crystal & system & method & remark & result \\
\hline
β-Si$_{3}$N$_{4}$(0001) slab capped with 6.0 NH$_{2}$/nm² and 6.0 NH/nm² & etch step (*N)2(*NH)Si(OCH3) + HCl(g) → (*N)2(*NH)SiCl + CH3OH(g) (HCl replacing OCH3), 1.50 nm² supercell & HSE06-D3(BJ)//r²SCAN+rVV10 with a ωB97M-V cluster correction & r2SCAN+rVV10 missed its lab check on barriers; a higher saddle may lie on the way; a proton is already shared or passed in the adsorbed state; the saddle may be that of another motion & intrinsic activation barrier (referenced to the adsorbed reactants) 2.40 eV \\
3C-silicon carbide & Sc replacing Si (Sc$_\text{Si}$), total magnetization (μB): 0 for q = +1, 1 for q = 0 & DD-r²SCAN & the spin is unsure; may be a broken-symmetry spin state; such values missed their lab check & photon energy of vertical emission on electron capture at charge +1, if radiative 1.93 eV; E$_{opt}$ (vertical), hole photoionization to the valence band from charge +1 0.67 eV \\